Computed values

defect stannite HgIn2Te4 was studied in HSE06, where its theoretical minimum vertical gap between the valence and conduction bands equals 1.20 eV. In experiments on it, the band gap is 0.9 eV (defect stannite, single crystal, 300 K, direct, E perpendicular to c, electroreflectance).

Sr2GdMoO6 (space group P21/c) was studied in r2SCAN+U, where its theoretical minimum vertical gap between the valence and conduction bands equals 1.05 eV.

Within HSE06, Pb2Bi2O4Te (space group I4/mmm) is found to have a theoretical minimum vertical gap between the valence and conduction bands of 1.78 eV and a D_calc of 8.97 g/cc.

Within HSE06, Zr4Se9S3 (space group Pm) is found to have a theoretical minimum vertical gap between the valence and conduction bands of 1.36 eV.